DFT results

beta-silicon nitride, Au interstitial, in the lowest form on its migration path / r2SCAN meta-GGA (remark: not checked against measurements) / relaxation volume ΔV_rel of the -1 charge state, Fermi energy at the valence band edge 5.5 Å^3 / relaxation volume at charge -1, Fermi level at the bottom of the conduction band 3.2 Å^3